Computed values

| compound | space group | system | theory | remark | result |
|---|---|---|---|---|---|
| (2×2) phase of fcc-site O on Ir(111) at 1/4 ML coverage | - | N atom (bonded to 2 C and Ti; one of 2 alike) of intact adsorbed Ti(NMe2)4, adsorbed at a surface density of 0.98 × 10¹⁴ per cm² | r2SCAN ΔSCF on r2SCAN+rVV10 geometries | not checked against measurements; partly dissociated, with a bond stretched by over 18% | N 1s core-level shift (CLS) from N bonded to 2 C and one Ti in an isolated TDMAT molecule, referred to the vacuum level by adding the adsorbate-free slab's work function 0.33 eV; initial-state part of the N 1s shift (relative to N bonded to 2 C and Ti in gaseous Ti(NMe2)4, after adding the adsorbate-free surface's work function) 2.12 eV; final-state (screening) part of the N 1s shift (relative to N bonded to 2 C and Ti in gaseous Ti(NMe2)4, after adding the adsorbate-free surface's work function) -1.79 eV |
| Y3Ge5 | Fdd2 | r2SCAN structure, axes a < c < b | r2SCAN+SOC + Boltzmann transport with a constant mean free path | the same calculation in r2SCAN missed its lab check; a component's sign depends on the scattering that is assumed; so anisotropic that a polycrystal's value can lie far from the mean | initial slope dρ_H/dB of the ordinary Hall resistivity for B ∥ a at 295 K (negative if electron-like) 6.58 ×10⁻¹⁰ m³/C; ordinary Hall effect (OHE) coefficient in a weak b-axis magnetic field at 295 K (negative for electrons) 7.51 ×10⁻¹⁰ m³/C; ordinary weak-field Hall coefficient at 295 K with the field along the c axis (negative for electron-like carriers) 2.06 ×10⁻¹⁰ m³/C; orientation-averaged normal Hall coefficient at 295 K (low field, negative for n-type conduction) 5.38 ×10⁻¹⁰ m³/C |
| overlayer of SiH3 on the Si-terminated hexagonal MoSi2(10-11) surface | - | simulation cell of 1.07 nm² in the surface plane | RPBE//rev-vdW-DF2 | not checked against measurements; the surface itself rearranges; at best metastable in rev-vdW-DF2 | E_f per adsorbate at 7.5 nm⁻² (average, referenced to SiH4(g) and H2(g)) 0.28 eV; E_f per adsorbate at 8.4 nm⁻² (average, referenced to SiH4(g) and H2(g)) 0.35 eV |
| a-HfO2 (6.7 F/nm²) | - | band of the antisymmetric Hf-F stretch of F bonded to two Hf (mixed with the skeletal bend at Hf bonded to five F and O; one mode per cell), lateral cell size 1.2 nm² | GGA-PBEsol | such values missed their lab check in r2SCAN+rVV10; one small patch, and a learned potential made the glass | vibrational frequency in the harmonic approximation 377 cm⁻¹ |